DFT results

With PBEsol+DMFT, we obtain for Na2AlFeO4 in P2/m, #10 a highest long-lived on-site d-electron moment in the paramagnetic (PM) phase of 4.713 μ_B and a maximum short-time (τ = 0) d-shell moment of 4.738 μ_B.
Calculations on CoCu in P-3m1, #164 (P = 10 GPa) with PBEsol+DMFT yield a highest long-lived on-site d-electron moment in the paramagnetic (PM) phase of 0.661 μ_B, a maximum short-time (τ = 0) d-shell moment of 1.565 μ_B and a mass enhancement m*/m of 1.919.
Calculations on PbNiBiF in P4/nmm, #129 (uniaxial strain ε = +0.75% along [001]) with PBEsol+DMFT yield a highest long-lived on-site d-electron moment in the paramagnetic (PM) phase of 0.131 μ_B, a maximum short-time (τ = 0) d-shell moment of 0.979 μ_B and a mass enhancement m*/m of 1.424.
With PBEsol+DMFT, we obtain for Sc4IrCoAu2 in R-3m a highest long-lived on-site d-electron moment in the paramagnetic (PM) phase of 0.534 μ_B, a maximum short-time (τ = 0) d-shell moment of 1.506 μ_B and a mass enhancement m*/m of 1.339.
Calculations on Nb2BiO6 in C2/m, #12 with PBEsol+DMFT yield a highest long-lived on-site d-electron moment in the paramagnetic (PM) phase of 0.286 μ_B, a maximum short-time (τ = 0) d-shell moment of 1.413 μ_B and a mass enhancement m*/m of 1.393.
Calculations on Pd2PtHg2O8 in C2/m with PBEsol+DMFT yield a highest long-lived on-site d-electron moment in the paramagnetic (PM) phase of 0.000 μ_B and a maximum short-time (τ = 0) d-shell moment of 1.116 μ_B.
With PBEsol+DMFT, we obtain for D022 NbAl3 ((110) biaxial strain, ε = +1%) a highest long-lived on-site d-electron moment in the paramagnetic (PM) phase of 0.030 μ_B, a maximum short-time (τ = 0) d-shell moment of 1.702 μ_B and a mass enhancement m*/m of 1.086.
With PBEsol+DMFT, we obtain for HfZr2CoNi2Al3 in Amm2, #38 ((001) biaxial strain, ε = +2%) a highest long-lived on-site d-electron moment in the paramagnetic (PM) phase of 0.135 μ_B, a maximum short-time (τ = 0) d-shell moment of 1.363 μ_B and a mass enhancement m*/m of 1.127.
With PBEsol+DMFT, we obtain for TaWCo3Cu in R3m, #160 a highest long-lived on-site d-electron moment in the paramagnetic (PM) phase of 0.462 μ_B, a maximum short-time (τ = 0) d-shell moment of 1.537 μ_B and a mass enhancement m*/m of 1.508.
Calculations on Hf2MoCo6Al3 in P4/mmm, #123 ((001) biaxial strain, ε = +2.4%) with PBEsol+DMFT yield a highest long-lived on-site d-electron moment in the paramagnetic (PM) phase of 0.678 μ_B, a maximum short-time (τ = 0) d-shell moment of 1.814 μ_B and a mass enhancement m*/m of 1.749.
Calculations on MnAl2SnO6 in R3 with PBEsol+DMFT yield a highest long-lived on-site d-electron moment in the paramagnetic (PM) phase of 4.849 μ_B and a maximum short-time (τ = 0) d-shell moment of 4.864 μ_B.
Calculations on Cr4Cu2CN in Pmm2, #25 (uniaxial strain ε = -1.5% along [001]) with PBEsol+DMFT (remark: doubtful: differences from other cells or methods may come from unequal k-meshes, smearings or other settings) yield a highest long-lived on-site d-electron moment in the paramagnetic (PM) phase of 0.866 μ_B, a maximum short-time (τ = 0) d-shell moment of 2.257 μ_B and a mass enhancement m*/m of 1.602.
With PBEsol+DMFT, we obtain for Fe2ScO in I4_1/amd, #141 (keeping the Fe2InO lattice) a highest long-lived on-site d-electron moment in the paramagnetic (PM) phase of 1.403 μ_B, a maximum short-time (τ = 0) d-shell moment of 2.119 μ_B and a mass enhancement m*/m of 2.974.
Calculations on Ba4CuO5 in I4/m, #87 (keeping the Ca4CuO5 lattice) with PBEsol+DMFT yield a highest long-lived on-site d-electron moment in the paramagnetic (PM) phase of 0.825 μ_B and a maximum short-time (τ = 0) d-shell moment of 0.925 μ_B.
With PBEsol+DMFT, we obtain for CrGa3 in I4/mmm, #139 (remark: not the ground state) a highest long-lived on-site d-electron moment in the paramagnetic (PM) phase of 2.583 μ_B and a maximum short-time (τ = 0) d-shell moment of 3.082 μ_B.
Calculations on Ba2Fe2Rh2As3P in C2, #5 (P = 4.5 GPa) with PBEsol+DMFT yield a highest long-lived on-site d-electron moment in the paramagnetic (PM) phase of 0.322 μ_B, a maximum short-time (τ = 0) d-shell moment of 1.808 μ_B and a mass enhancement m*/m of 1.278.